First-principles data

[LAK] Hf-Co-Pt compound HfCo4Pt [F-43m] (remark: doubtful: it includes the strain energy of another functional's geometry): ΔHf = -0.32 eV per atom